Calculated properties

Y4Zn3Al (space group Pmmm)
functional: r²SCAN
lattice parameter along the a axis: 3.569 angstrom
unit cell dimension b: 5.065 angstrom
unit-cell edge length c: 10.13 angstrom

K2MgC2O6 (space group R-3m), silver at the magnesium position, 1 in every 4 substituted
functional: r²SCAN
lattice parameter along the a axis: 5.196 angstrom
unit-cell edge length c: 17.39 angstrom
average bond length at the dopant site (6 nearest neighbors): 2.329 angstrom
ΔV_atom/V_atom: 2.893 %

SrMgAlSn2 (space group I-4m2), bismuth at the tin position, 1 in every 10 substituted
functional: r²SCAN
lattice parameter along the a axis: 4.525 angstrom
unit-cell edge length c: 13.41 angstrom
average bond length at the dopant site (5 nearest neighbors): 3.021 angstrom
ΔV_atom/V_atom: 1.316 %

super-Cmcm indium monoantimonide
functional: GGA-PBEsol
lattice parameter along the a axis: 5.990 angstrom
unit cell dimension b: 6.269 angstrom
unit-cell edge length c: 17.24 angstrom

SnGe12Si3 (space group Pm), phosphorus at the germanium position (site 12 of 12), 1 in every 24 substituted
functional: GGA-PBEsol
lattice parameter along the a axis: 7.006 angstrom
unit cell dimension b: 4.024 angstrom
unit-cell edge length c: 13.29 angstrom
average bond length at the dopant site (4 nearest neighbors): 2.468 angstrom
ΔV_atom/V_atom: 0.140 %

RhPd2Cu5 (space group I4/mmm)
functional: r²SCAN
lattice parameter along the a axis: 3.847 angstrom
unit-cell edge length c: 13.76 angstrom

Fe2Pd8Al (space group C2/m)
functional: GGA-PBEsol
lattice parameter along the a axis: 13.66 angstrom
unit cell dimension b: 3.903 angstrom
unit-cell edge length c: 6.006 angstrom
volumetric mass density: 10.64 g cm⁻³
average distance from each atom to its closest neighbor: 2.625 angstrom
conventional unit-cell parameter β: 105.2 °

MoSeTe (space group P6_3mc), antimony at the tellurium position, 12.5% Sb doping
functional: r2SCAN+rVV10
lattice parameter along the a axis: 3.441 angstrom
unit-cell edge length c: 13.36 angstrom
average bond length at the dopant site (3 nearest neighbors): 2.768 angstrom
ΔV_atom/V_atom: -0.999 %